Crystal & Symmetry & System & Theory & Result \\
\hline
rhombohedral Sn$_2$ZnMgO$_6$ & No. 146 & under biaxial strain of +2% in the (0001) plane, other dimensions fixed & GGA-PBEsol & mean nearest-neighbor separation 2.062 angstrom; shortest bond length from Zn to its first coordination sphere 2.057 angstrom; largest Zn–ligand distance in the first coordination shell 2.057 angstrom \\
trigonal AlGaNP & No. 156 & under biaxial strain of -3% in the (0001) plane, other dimensions fixed & LDA & mean nearest-neighbor separation 2.020 angstrom; shortest bond length from Ga to its first coordination sphere 1.939 angstrom; largest Ga–ligand distance in the first coordination shell 2.265 angstrom \\
orthorhombic CrV$_3$O$_8$ & No. 65 & under biaxial strain of +1.5% in the (001) plane, other dimensions fixed & GGA-PBEsol & mean nearest-neighbor separation 1.895 angstrom; shortest bond length from Cr to its first coordination sphere 1.936 angstrom; largest Cr–ligand distance in the first coordination shell 1.951 angstrom \\
orthorhombic NiCoFe$_2$ & No. 63 & in the unit cell of Fe$_2$CoPd & GGA-PBEsol & mean nearest-neighbor separation 2.462 angstrom; mean distance d$_{avg}$ of the 14 nearest atoms from the Ni site 2.698 angstrom \\
CdGa2S4 & Fd-3m & on the lattice of CdIn2S4 & GGA-PBEsol & mean nearest-neighbor separation 2.573 angstrom; mean distance d$_{avg}$ of the 6 nearest atoms from the Ga site 2.564 angstrom \\
CdCl$_2$ & - & two-dimensional crystal & GGA-PBE & mean nearest-neighbor separation 2.670 angstrom; distance between the outermost atomic planes 2.876 angstrom; length of lattice vector a 3.896 angstrom; mean distance d$_{avg}$ of the 3 nearest atoms from the Cl site 2.670 angstrom \\
orthorhombic AlIn$_2$N$_3$ & No. 71 & in the unit cell of Sc$_2$AlN$_3$ & r²SCAN & mean nearest-neighbor separation 2.114 angstrom; mean distance d$_{avg}$ of the 6 nearest atoms from the In site 2.233 angstrom \\
monoclinic Al$_2$GaN$_2$P & No. 4 & under uniaxial strain of +3% in the [100] direction, other dimensions fixed & GGA-PBE & mean nearest-neighbor separation 2.027 angstrom; shortest bond length from P to its first coordination sphere 2.365 angstrom; largest P–ligand distance in the first coordination shell 2.388 angstrom \\
tetragonal GeH$_2$ & No. 96 & shear strain of +1.12% between the [100] and [001] directions & rev-vdW-DF2 & mean nearest-neighbor separation 1.668 angstrom; shortest bond length from H to its first coordination sphere 1.668 angstrom; largest H–ligand distance in the first coordination shell 1.669 angstrom \\
PbSiCSn & Pmm2 & +2% uniaxial strain along [010], other dimensions held & rev-vdW-DF2 & mean nearest-neighbor separation 2.220 angstrom; shortest bond length from Si to its first coordination sphere 1.837 angstrom; largest Si–ligand distance in the first coordination shell 1.837 angstrom \\
ZnY6Ag & P-6m2 & on the lattice of MgY6Ag & GGA-PBE & mean nearest-neighbor separation 3.360 angstrom; mean distance d$_{avg}$ of the 12 nearest atoms from the Zn site 3.424 angstrom \\
orthorhombic VTi$_2$WO$_8$ & No. 47 & under uniaxial strain of -1.5% in the [100] direction, other dimensions fixed & GGA-PBE & mean nearest-neighbor separation 1.958 angstrom; shortest bond length from O to its first coordination sphere 1.941 angstrom; largest O–ligand distance in the first coordination shell 2.023 angstrom \\
tetragonal ZnSnS$_2$ & No. 140 & in the unit cell of SnZnSe$_2$ & GGA-PBE & mean nearest-neighbor separation 2.747 angstrom; mean distance d$_{avg}$ of the 14 nearest atoms from the S site 3.394 angstrom \\
monoclinic ZrHfSi$_2$O$_8$ & No. 3 & in the unit cell of HfTiSi$_2$O$_8$ & r²SCAN & mean nearest-neighbor separation 1.778 angstrom; mean distance d$_{avg}$ of the 6 nearest atoms from the Zr site 2.040 angstrom \\
monoclinic PdPt$_7$GeSi$_7$ & No. 6 & under biaxial strain of +3% in the (001) plane, other dimensions fixed & GGA-PBEsol & mean nearest-neighbor separation 2.443 angstrom; shortest bond length from Si to its first coordination sphere 2.418 angstrom; largest Si–ligand distance in the first coordination shell 3.014 angstrom \\
Hg2SeTe & P-4m2 & on the lattice of Cd2SeTe & GGA-PBE & mean nearest-neighbor separation 2.750 angstrom; mean distance d$_{avg}$ of the 4 nearest atoms from the Hg site 2.780 angstrom \\
tetragonal ZrO$_2$ & No. 137 & under biaxial strain of -3.6% in the (001) plane, other dimensions fixed & GGA-PBE & mean nearest-neighbor separation 2.040 angstrom; shortest bond length from Zr to its first coordination sphere 2.040 angstrom; largest Zr–ligand distance in the first coordination shell 2.040 angstrom \\
orthorhombic SnPbPt$_{10}$Si$_2$ & No. 47 & shear strain of +1.8% between the [100] and [010] directions & GGA-PBEsol & mean nearest-neighbor separation 2.535 angstrom; shortest bond length from Pb to its first coordination sphere 2.871 angstrom; largest Pb–ligand distance in the first coordination shell 2.924 angstrom \\
hexagonal CrWSe$_4$ & No. 187 & shear strain of +1.5% between the [1$\bar{1}$00] and [0001] directions & rev-vdW-DF2 & mean nearest-neighbor separation 2.488 angstrom; shortest bond length from Cr to its first coordination sphere 2.438 angstrom; largest Cr–ligand distance in the first coordination shell 2.441 angstrom \\
matlockite-type BaFCl & No. 129 & under uniaxial strain of +1% in the [110] direction, other dimensions fixed & GGA-PBE & mean nearest-neighbor separation 2.875 angstrom; shortest bond length from Ba to its first coordination sphere 2.685 angstrom; largest Ba–ligand distance in the first coordination shell 2.685 angstrom \\
cadmium(II) sulfate & Cmcm, No. 63 & in the MgSO$_{4}$ lattice & GGA-PBEsol & mean nearest-neighbor separation 1.582 angstrom; mean distance d$_{avg}$ of the 6 nearest atoms from the Cd site 2.184 angstrom \\
FeBrCl & - & two-dimensional crystal, in the unit cell of CuBrCl & GGA-PBEsol & mean nearest-neighbor separation 2.436 angstrom; distance between the outermost atomic planes 2.972 angstrom; mean distance d$_{avg}$ of the 4 nearest atoms from the Fe site 2.464 angstrom \\
hexagonal CrPI & No. 187 & in the unit cell of MoPI & rev-vdW-DF2 & mean nearest-neighbor separation 2.533 angstrom; mean distance d$_{avg}$ of the 6 nearest atoms from the Cr site 2.606 angstrom \\
tetragonal WB & - & under biaxial strain of +1.6% in the (001) plane, other dimensions fixed & r²SCAN & mean nearest-neighbor separation 2.132 angstrom; shortest bond length from W to its first coordination sphere 2.353 angstrom; largest W–ligand distance in the first coordination shell 2.483 angstrom \\